DFT results

crystal  system  method  remark  ⁶⁷Zn C_Q [MHz]  EFG asymmetry parameter η
amorphous In-Ga-Zn-O (In:Ga:Zn = 2:1:1)  Zn atom (with a share of the trapped electrons; neighbours O at 1.93, 2.01 and 2.22 Å; nearest metal Ga at 2.37 Å; 4.56 Å from the defect) at an O vacancy holding one H (charge -1; as H on metal; the missing O was bonded to 3 In and 1 Ga; nearest metals In at 1.8 Å, In at 2.4 Å, Ga at 2.6 Å, In at 3.5 Å and In at 3.6 Å)  DFT-r2SCAN  such values missed their lab check; a learned potential made the glass; it may ionize in a larger cell; metals trap two of the electrons, and in HSE06 such forms are almost never as stable as charge +1; includes a lasting rearrangement of the glass; the sign means little, as η is near 1  26.1  0.94